First-principles data

Crystal	Case	Functional	C-H separation at the saddle point for the dissociating bond [Å]	Imaginary frequency of the transition state (magnitude, rigid slab) [cm⁻¹]	net adsorbate charge at the transition state from Bader analysis [e]	Zero-point energy correction to the forward activation energy [eV]
CH3OH* → CH2OH* + H* on EtCp-precovered Ir(111) (1.9 EtCp/nm²)	simulation cell of 1.61 nm² in the surface plane	rev-vdW-DF2	1.51	781	0.03	-0.13